1. Ni5GaSe8 (I-4m2), neutral Ni monovacancy (V_Ni) (6-fold site), 28-atom cell: DFT (PBEsol) electronic DOS in a window of about ±0.4 eV centered on the Fermi energy 0.641 states/eV per atom